* ordered Ge0.25Si0.75 (11-20) surface (P3m1), 5.8 Å layer with hydrogen surface passivation: DFT (PBEsol) electron affinity 3.1 eV
* lonsdaleite (C) (P63/mmc), (0001) surface, 14.6 Å film, hydrogen-capped: DFT (PBEsol) electron affinity 0.8 eV
* ordered AlP0.6As0.4 (11-20) surface (R3m), 7.9-Å-thick slab: TPSS electron affinity 4.3 eV
* sinoite (disilicon dinitride oxide), (0 1 0) slab, 8.3-Å-thick slab: PBE0@PBE electron affinity 2.7 eV
* ordered Sn0.5Si0.5O2 (1 0 0) surface (Pmn2_1), 7.5-Å-thick slab: RPBE electron affinity 5.8 eV
* brookite titania (0 1 0) surface, 4.6-Å-thick slab: DFT (LDA) electron affinity 5.0 eV; vs observed: TiO2 (rutile, P42/mnm): electron affinity 4 eV (single crystal, derived from Au barrier height, assuming effective mass 9 m0, Au Schottky barrier)
* Al3As2Bi (1 0 0) surface (I-4m2), 8.3-Å-thick slab: DFT (PBE) electron affinity 4.2 eV
* orthorhombic MgGeN2 (Pna21), (100) surface, 13.7 Å film: WC electron affinity 3.1 eV
* Ge3Sn (P3m1), (11-20) surface, 8.3 Å film, hydrogen-capped: DFT (PBEsol) electron affinity 3.5 eV
* ZnO (zinc(II) oxide) (F-43m), (1 1 0) slab, 11.3-Å-thick slab: TPSS electron affinity 4.7 eV; vs observed: ZnO (P63mc): electron affinity 4.35 eV (approximate)
* ordered Hg0.4Zn0.6S, thin film exposing the (11-20) face, thickness t ≈ 8 Å (ordered-cell indices): DFT (PBEsol) electron affinity 4.4 eV
* chalcopyrite silver gallium telluride (1 1 0) surface, 6.7-Å-thick slab: r²SCAN+D3(BJ) electron affinity 4.4 eV
* CsI, (001) film, about 12 Å thick, with Rb for the outermost Cs: PBE+D3 electron affinity 1.9 eV
* Ge2NBr (Pmn21), sheet, 2 layers: r²SCAN+rVV10 electron affinity 4.4 eV
* α-SnO (P4/nmm), sheet, 2 layers: rVV10 electron affinity 3.7 eV; vs observed: SnO (P4/nmm): electron affinity 3.8 eV (printed film about 4 nm thick, UPS)
* α-cadmium(II) sulfate (1 0 0) surface, 6.6-Å-thick slab: DFT (PBE) electron affinity 4.8 eV